DFT results

compound; symmetry; case; theory; remark; ¹⁷O HFC principal value A_ii (lowest in magnitude) [MHz]; intermediate-magnitude principal value of the ¹⁷O hyperfine tensor [MHz]; ¹⁷O A-tensor eigenvalue of largest magnitude [MHz]; core-polarization contribution to the ¹⁷O isotropic hyperfine coupling constant [MHz]
monoclinic HfO2; P21/c, no. 14; complex of Al substituting for Hf and interstitial Cu (Al_{Hf}–Cu_{i}), charge +3, spin 1/2, about C1 symmetry, nucleus: O with 3 Hf at 2.14 to 2.20 Å, with the most spin; HSE06; -; 66.6; 67.3; -284; 100
corundum (Al2O3); -; complex of C substituting for Al and Ge substituting for Al (C_{Al}–Ge_{Al}), charge +1, spin 1/2, about C3 symmetry, nucleus: O with 4 Al at 1.84 to 1.97 Å, 2.57 Å from the atom with the most spin, mean of 3 alike; HSE06; -; -3.93; -4.11; -12.3; 1.73
HfZrO4; Pc; La on Hf's site next to a vacancy of O, polar orthorhombic phase, Hf and Zr in alternate (001) planes, charge 0, spin 1/2, on the O site with 2 Hf and 1 Zr at a mean 2.11 Å, about C1 symmetry, nucleus: O with 1 Hf at 2.10 Å, 2 Zr at 2.13 to 2.26 Å and 1 La at 2.49 Å, 5.95 Å from the atom with the most spin; HSE06; -; -7.18; -7.19; -10.7; 0.78
monoclinic ZrO2; P21/c; Ti on Zr's site next to Y on Zr's site, charge 0, spin 1/2, about C1 symmetry, nucleus: O with 1 Ti at 2.07 Å and 3 Zr at 2.19 to 2.48 Å, 2.66 Å from the atom with the most spin; HSE06; a lower, rearranged state exists; -0.05; -0.36; -13.4; 3.50